{"compound": "Sn₃S", "space_group": "No. 25", "system": "biaxial ε∥ = +3%, (001) plane", "method": "GGA-PBEsol", "calculated band gap [eV]": 0.00}
{"compound": "CdAgPS₄", "space_group": "No. 82", "system": "constrained to the NaCdPS₄ lattice", "method": "evGW0@r2SCAN", "calculated band gap [eV]": 3.08}
{"compound": "Al₃NiSc₂", "space_group": "No. 166", "method": "TM", "calculated band gap [eV]": 0.00}
{"compound": "vacancy-ordered double perovskite Rb₂SeBr₆", "method": "GGA-PBEsol", "calculated band gap [eV]": 1.58}
{"compound": "SnPb₅S₅Se", "space_group": "No. 156", "method": "HSE12", "calculated band gap [eV]": 0.63}
{"compound": "InBi₂O₄F", "space_group": "No. 12", "system": "biaxial ε∥ = +0.8%, (001) plane", "method": "HSE06 hybrid DFT", "calculated band gap [eV]": 3.37}
{"compound": "RhBaO₆I", "space_group": "No. 149", "method": "HSE06 hybrid DFT", "calculated band gap [eV]": 3.40}
{"compound": "Ca₃STe₂", "space_group": "No. 164", "method": "MVS", "calculated band gap [eV]": 2.09}